Simulation summary

| Compound | Symmetry | Functional | Density of states within about 0.4 eV of the Fermi level [states/eV per atom] | Spin polarisation near the Fermi level [%] | Largest spin moment on one atom [μB] |
|---|---|---|---|---|---|
| PrCu2B2 | Fmmm, no. 69 | PBEsol+U | 0.323 | -2.89 | 1.930 |